Computed values

## HfO2 (space group I4/mmm)
HSE06 hybrid DFT results
calculated electronic band gap: 6.11 eV
experiment: HfO2 (amorphous): band gap = 5.7 eV (electron energy loss spectroscopy)

## BiInO3 (space group Pna21)
HSE06+D3 results
calculated electronic band gap: 4.20 eV

## RbNb(AsO4)2 (space group C2/m)
HSE06 hybrid DFT results
calculated electronic band gap: 4.12 eV

## LiFe2F7 (space group I212121)
r2SCAN+U results
calculated electronic band gap: 2.91 eV